DFT results

We ran DFT-r2SCAN on Al2 N3 Sc1 (space group No. 119) (under uniaxial strain of +2% in the [001] direction) and found that its lattice constant a is 3.178 Å, its lattice constant c is 13.97 Å, its density is 3.317 g/cm³, its mean distance to the nearest neighbour is 1.946 Å, its shortest distance from Al to its first shell of neighbours is 1.918 Å and its longest distance from Al to its first shell of neighbours is 1.920 Å.

When Co1 Cr1 Fe1 Pb1 (space group No. 216) is calculated with DFT-HSE06 (remark: doubtful; without LO-TO splitting), the top optical phonon is 188 cm⁻¹.

When Ge2 Rh1 (space group No. 140) is calculated with PET-OMAD-S (machine-learned potential), the volume is 15.4 Å³ per atom.

We ran CHGNet 0.3.0 (machine-learned potential) on Ga1 Li1 S1 Se1 (space group No. 24) (ε_biax = -1.5% in the (001) plane) and found that its volume is 22.2 Å³ per atom.

When Ti4W5 (space group P-3m1) is calculated with rMS-RPBEl, the energy of formation is 0.03 eV per atom.

When Ca1 S3 (space group No. 41) is calculated with DFT-HSE06, the mean electron mass is 0.72 electron masses.

When Si4 Ti1 V1 Zr2 (space group No. 6) is calculated with HISS+SOC, the theoretical band gap is 0.00 eV.

When N2 Y2 Zr1 (space group No. 166) is calculated with optB88-vdW, the volume is 16.9 Å³ per atom.

When P1 Ru1 Y1 (space group No. 189) is calculated with r2SCAN+SOC, the volume is 17.0 Å³ per atom.

When Ag1 H4 Mo1 N1 Se4 (space group No. 82) is calculated with r2SCAN+D3(BJ), the energy of formation is -0.35 eV per atom.

When Ag1 Cu2 Mg1 (space group No. 123) (lattice parameters set to MgRhCu2 values) is calculated with DFT-HSE06, the density of states within about 0.2 eV of the Fermi level is 0.228 states/eV per atom and the mean Fermi velocity is 12.58 10⁵ m/s.

We ran GW (G0W0 from PBE) on 2H-Au (starting from hexagonal close packing) and found that its theoretical band gap is 0.00 eV. In the lab, Au (phase not stated) shows a band gap of 0 eV (a metal, no gap).

We ran DFT-r2SCAN on ordered RhCd0.5Zn1.5 (space group No. 65) and found that its density is 9.863 g/cm³, its mean distance to the nearest neighbour is 2.620 Å, its lattice constant a is 4.070 Å, its lattice constant b is 12.15 Å, its lattice constant c is 3.502 Å and its mean distance from the Cd site to its 14 nearest neighbours is 2.873 Å.

We ran r2SCAN+D4 on KAgO2 (space group C2/c) (+0.5% biaxial strain in the (001) plane) and found that its energy relative to the unstrained cell is 0.160 meV/atom and its mean in-plane stress, positive in tension is 0.269 GPa.

When Mn1 O6 Sn2 Zn1 (space group No. 146) is calculated with r2SCAN+rVV10, the energy of formation is -1.87 eV per atom.

We ran DFT-PBEsol on Ge2SiC (space group P-4m2) (+1.5% uniaxial strain along [110]) and found that its volume is 16.4 Å³ per atom.

When Al2 Mg2 S3 Te2 (space group No. 164) (ε_biax = -1.6% in the (0001) plane) is calculated with MACE-MPA-0+D3(BJ) (machine-learned potential), the lowest optical phonon at the zone centre (negative if imaginary) is 31.39 cm⁻¹.

We ran DFT-r2SCAN on Ni1 Pd1 Pt8 (space group No. 83) (ε_biax = +0.8% in the (001) plane) and found that its strain normal to the (001) plane is -1.056 %.

When C1 Si1 Sn1 (space group No. 164) is calculated with DFT-r2SCAN, the energy of formation is 0.58 eV per atom.

We ran DFT-r2SCAN on ordered Zn0.5Cd0.5Te (space group No. 26) (remark: without LO-TO splitting) and found that its top optical phonon is 176 cm⁻¹.

We ran DFT-PBEsol on Au2 In1 Pt1 (space group No. 119) (remark: without LO-TO splitting) and found that its top optical phonon is 151 cm⁻¹.

We ran DFT-PBEsol on K1 La2 O2 S4 Ta1 (space group No. 2) and found that its mean electron mass is 0.64 electron masses.

We ran DFT-HSE06 on ordered Ca0.25Sr0.75S (space group No. 65) and found that its theoretical band gap is 3.43 eV.

When Al1 Hf1 Ni6 (space group No. 123) (lattice parameters set to HfNi6Sn values) is calculated with DFT-r2SCAN, the theoretical band gap is 0.00 eV.

When I4 Pb1 Tl2 (space group No. 12) is calculated with N12, the theoretical band gap is 2.03 eV.

We ran DFT-r2SCAN on AgCdSeF (space group P4/nmm) and found that its density of states within about 0.2 eV of the Fermi level is 0.115 states/eV per atom.

We ran MACE-MPA-0 (machine-learned potential) on Cs1 Sc1 Se1 Te1 (space group No. 160) and found that its bulk modulus is 33 GPa.

When FeCo4Mn (space group P6/mmm) (+2.4% uniaxial strain along [0001]) is calculated with MEAM (force field), the energy relative to the unstrained cell is 5.214 meV/atom and the uniaxial stress, positive in tension is 5.956 GPa.

When Al2 Pd3 Zn1 (space group No. 123) is calculated with DFT-PBEsol, the energy of formation is -0.80 eV per atom.

We ran HSE06+D3(BJ) on SiSe2 (space group Pa-3) and found that its density of states within about 0.4 eV of the Fermi level is 0.202 states/eV per atom and its energy relative to the I-42d structure is 421.0 meV/atom.

We ran BLYP on Cs1 La1 S2 (space group No. 166) and found that its volume is 35.0 Å³ per atom.

When As1 Ga1 Se1 Si1 (space group No. 156) is calculated with r2SCAN+rVV10, the hole mass (harmonic mean over directions) is 0.296 m_e.